Crystal	Symmetry	System	Functional	Remark	Result
MgZnO2 (magnesium zinc oxide)	-	(010)-oriented film, t_film ≈ 11 Å, surface ∥ parent {10-10}_hex, Cu replacing the outermost Mg	GGA-PBEsol	-	work function φ 6.0 eV
Ta-W-Al compound Ta3W3Al2	R32, no. 155	-	PET-OMAD-S (machine-learned potential)	-	formation energy from the elements -0.1 eV/atom
LaLuO3 (lanthanum lutetium oxide)	P-3m1, no. 164	neutral point defect V_Lu, periodic cell with 30 atoms	GGA-PBEsol	-	total magnetization of the cell 2.998 μ_B; maximum spin magnetic moment on a single atom 0.244 μ_B
TiPdAlAs (titanium palladium aluminum arsenide)	Pmn21, no. 31	-	GGA-PBE	-	formation energy from the elements -0.5 eV/atom
Sc2InN3 (scandium indium nitride)	Immm, no. 71	(001) surface, 9.7 Å thick	LDA	-	conduction band minimum below the vacuum level 3.0 eV
TaWN2 (tantalum tungsten nitride)	Pmm2, no. 25	neutral point defect H_i, 32 atoms per supercell, pure elements as reference	r2SCAN+rVV10	doubtful: it includes the strain energy of another functional's geometry	defect formation enthalpy ΔH_f 1.8 eV
InAl2P3 (indium aluminum phosphide)	Imm2, no. 44	(010) surface, 17.8 Å thick	GGA-PBE	-	calculated band gap 1.0 eV
Ti3Nb3Al2C4	P-3m1	-	GGA-PBEsol	-	a 3.083 angstrom; unit-cell parameter c 18.66 angstrom